[DFT-r2SCAN] Ni5Cu2Sb (I4/mmm), 121Sb Mössbauer spectrum: δ(Sb) relative to InSb = 3.29 mm/s, Sb quadrupole coupling constant = 0.64 mm/s, principal component of the electric field gradient at the antimony site = -1.45 ×10²¹ V/m², asymmetry parameter η of the Sb EFG tensor = 0.00
[r²SCAN+rVV10] trigonal InSb₃F₁₈ (P3̄c1, No. 165), 121Sb Mössbauer spectrum: δ(Sb) relative to InSb = 9.52 mm/s, Sb quadrupole coupling constant = 4.47 mm/s, principal component of the electric field gradient at the antimony site = -10.2 ×10²¹ V/m², asymmetry parameter η of the Sb EFG tensor = 0.77
[DFT-r2SCAN] orthorhombic Sc₅Sb (Cmmm, No. 65), 121Sb Mössbauer spectrum: δ(Sb) relative to InSb = 2.09 mm/s, Sb quadrupole coupling constant = -1.60 mm/s, principal component of the electric field gradient at the antimony site = 3.66 ×10²¹ V/m², asymmetry parameter η of the Sb EFG tensor = 0.06
[DFT-r2SCAN] tetragonal Sn₃Ag₄Ba₂Sb (P4̄m2, No. 115), 121Sb Mössbauer spectrum: δ(Sb) relative to InSb = -1.14 mm/s, Sb quadrupole coupling constant = 8.15 mm/s, principal component of the electric field gradient at the antimony site = -18.6 ×10²¹ V/m², asymmetry parameter η of the Sb EFG tensor = 0.00
[DFT-r2SCAN] LaCo2SbN (Cmcm), 121Sb Mössbauer spectrum: δ(Sb) relative to InSb = 2.28 mm/s, Sb quadrupole coupling constant = 1.04 mm/s, principal component of the electric field gradient at the antimony site = -2.36 ×10²¹ V/m², asymmetry parameter η of the Sb EFG tensor = 0.69
[DFT-r2SCAN] rhombohedral V₂CSb (R3̄m, No. 166), 121Sb Mössbauer spectrum: δ(Sb) relative to InSb = -0.19 mm/s, Sb quadrupole coupling constant = 11.03 mm/s, principal component of the electric field gradient at the antimony site = -25.2 ×10²¹ V/m², asymmetry parameter η of the Sb EFG tensor = 0.00
[r²SCAN+rVV10] Ba6SbAs2P (P21/c), 121Sb Mössbauer spectrum: δ(Sb) relative to InSb = 0.94 mm/s, Sb quadrupole coupling constant = -5.71 mm/s, principal component of the electric field gradient at the antimony site = 13.0 ×10²¹ V/m², asymmetry parameter η of the Sb EFG tensor = 0.60
[DFT-r2SCAN] tetragonal CuVSb (P4/nmm, No. 129), 121Sb Mössbauer spectrum: δ(Sb) relative to InSb = 0.66 mm/s, Sb quadrupole coupling constant = 4.56 mm/s, principal component of the electric field gradient at the antimony site = -10.4 ×10²¹ V/m², asymmetry parameter η of the Sb EFG tensor = 0.00
[DFT-r2SCAN] cubic Ni₃La₃Sb₄ (I4̄3d, No. 220), 121Sb Mössbauer spectrum: δ(Sb) relative to InSb = 0.81 mm/s, Sb quadrupole coupling constant = 2.83 mm/s, principal component of the electric field gradient at the antimony site = -6.45 ×10²¹ V/m², asymmetry parameter η of the Sb EFG tensor = 0.00
[DFT-r2SCAN] cubic YSrBaSbO₆ (F4̄3m, No. 216), 121Sb Mössbauer spectrum: δ(Sb) relative to InSb = 8.61 mm/s, Sb quadrupole coupling constant = 0.00 mm/s
[r²SCAN+rVV10] trigonal Au₂EuSrSb₂ (P3̄m1, No. 164), 121Sb Mössbauer spectrum: δ(Sb) relative to InSb = 1.46 mm/s, Sb quadrupole coupling constant = 9.92 mm/s, principal component of the electric field gradient at the antimony site = -22.6 ×10²¹ V/m², asymmetry parameter η of the Sb EFG tensor = 0.00
[DFT-r2SCAN] Zn6Sb (P4/mmm), 121Sb Mössbauer spectrum: δ(Sb) relative to InSb = -1.19 mm/s, Sb quadrupole coupling constant = -6.57 mm/s, principal component of the electric field gradient at the antimony site = 15.0 ×10²¹ V/m², asymmetry parameter η of the Sb EFG tensor = 0.00
[r²SCAN+rVV10] tetragonal MnBaSbF (P4/nmm, No. 129), 121Sb Mössbauer spectrum: δ(Sb) relative to InSb = 1.42 mm/s, Sb quadrupole coupling constant = 1.52 mm/s, principal component of the electric field gradient at the antimony site = -3.46 ×10²¹ V/m², asymmetry parameter η of the Sb EFG tensor = 0.00
[DFT-r2SCAN] Sc2SbSe (Pnma), 121Sb Mössbauer spectrum: δ(Sb) relative to InSb = 1.63 mm/s, Sb quadrupole coupling constant = 0.64 mm/s, principal component of the electric field gradient at the antimony site = -1.45 ×10²¹ V/m², asymmetry parameter η of the Sb EFG tensor = 0.03
[DFT-r2SCAN] CoIrSb2 (P-3m1), 121Sb Mössbauer spectrum: δ(Sb) relative to InSb = 1.50 mm/s, Sb quadrupole coupling constant = -2.99 mm/s, principal component of the electric field gradient at the antimony site = 6.82 ×10²¹ V/m², asymmetry parameter η of the Sb EFG tensor = 0.03
[DFT-r2SCAN] orthorhombic Ni₆Ca₃Sb₄As₂ (Immm, No. 71), 121Sb Mössbauer spectrum: δ(Sb) relative to InSb = 1.26 mm/s, Sb quadrupole coupling constant = -9.71 mm/s, principal component of the electric field gradient at the antimony site = 22.2 ×10²¹ V/m², asymmetry parameter η of the Sb EFG tensor = 0.12
[DFT-r2SCAN] hexagonal Rh₂SbTe (P6̄m2, No. 187), 121Sb Mössbauer spectrum: δ(Sb) relative to InSb = 0.97 mm/s, Sb quadrupole coupling constant = -4.84 mm/s, principal component of the electric field gradient at the antimony site = 11.0 ×10²¹ V/m², asymmetry parameter η of the Sb EFG tensor = 0.00
[r²SCAN+rVV10] rhombohedral La₈Sb₃PTe₄ (R3̄m, No. 166), 121Sb Mössbauer spectrum: δ(Sb) relative to InSb = 1.19 mm/s, Sb quadrupole coupling constant = -0.62 mm/s, principal component of the electric field gradient at the antimony site = 1.42 ×10²¹ V/m², asymmetry parameter η of the Sb EFG tensor = 0.28
[r²SCAN+rVV10] monoclinic CeSbOS₂ (P2₁/m, No. 11), 121Sb Mössbauer spectrum: δ(Sb) relative to InSb = -4.78 mm/s, Sb quadrupole coupling constant = 10.13 mm/s, principal component of the electric field gradient at the antimony site = -23.1 ×10²¹ V/m², asymmetry parameter η of the Sb EFG tensor = 0.37
[DFT-r2SCAN] orthorhombic SnCoSb (Pmn2₁, No. 31), 121Sb Mössbauer spectrum: δ(Sb) relative to InSb = -0.51 mm/s, Sb quadrupole coupling constant = 8.81 mm/s, principal component of the electric field gradient at the antimony site = -20.1 ×10²¹ V/m²
[DFT-r2SCAN] orthorhombic Ti₃CSb (Cmcm, No. 63), 121Sb Mössbauer spectrum: δ(Sb) relative to InSb = 1.79 mm/s, Sb quadrupole coupling constant = -4.52 mm/s, principal component of the electric field gradient at the antimony site = 10.3 ×10²¹ V/m², asymmetry parameter η of the Sb EFG tensor = 0.80
[DFT-r2SCAN] hexagonal Rh₆LaSiSb₃ (P6̄m2, No. 187), 121Sb Mössbauer spectrum: δ(Sb) relative to InSb = 1.79 mm/s, Sb quadrupole coupling constant = -4.84 mm/s, principal component of the electric field gradient at the antimony site = 11.1 ×10²¹ V/m², asymmetry parameter η of the Sb EFG tensor = 0.42
[r²SCAN+rVV10] monoclinic CeK₂Sb₂S₆ (C2/m, No. 12), 121Sb Mössbauer spectrum: δ(Sb) relative to InSb = -8.56 mm/s, Sb quadrupole coupling constant = -1.05 mm/s, principal component of the electric field gradient at the antimony site = 2.40 ×10²¹ V/m², asymmetry parameter η of the Sb EFG tensor = 0.70
[DFT-r2SCAN] orthorhombic Sc₄SbS₂ (Cmcm, No. 63), 121Sb Mössbauer spectrum: δ(Sb) relative to InSb = 1.70 mm/s, Sb quadrupole coupling constant = 5.04 mm/s, principal component of the electric field gradient at the antimony site = -11.5 ×10²¹ V/m², asymmetry parameter η of the Sb EFG tensor = 0.76